Crystal	Space group	Case	Method	Calculated energy band gap [eV]
CdMn2ZnTe4	Cm	+2% biaxial strain in the (001) plane	PBE+U	0.90